Simulation summary

SrCd2As2 [P-3m1], (10-11) surface, d_slab = 10.2 Å; HSE06@PBE; VBM depth below vacuum: 4.20 eV